{"compound": "V_O defect in the interface region of SiO2 on Si(111)", "system": "2-coordinated site (all Si) in amorphous SiO2, 3.8 Å away from interface 2", "method": "r²SCAN", "remark": "one site in one model; shallow levels aren't counted", "defect charge stable across the Si bandgap [e]": 0.00}